Task: estimate the r2SCAN+rVV10 result for Ag3Br3F in Cmcm.
Answer: D(E_F) 0.49 per eV per atom